Simulation summary

Crystal	System	Method	Ge-O WBO (bond to leaving group)	IAO-derived charge of the germanium center [e]	Partial charge on the leaving oxygen from intrinsic atomic orbital analysis [e]	Wiberg bond order of the Ge–F bond being formed
first transition state in the aqueous cleavage of the Ge-O bond of Ge(GeH3)(OH)2-OGeH3 (a cluster model of germanium's native oxide) by HF	3 further explicit waters, etchant at 1 mol/L, associative path; at this point: Ge-F forms	ωB97M-V/SMD//B3LYP-D4	0.76	1.33	-0.95	0.15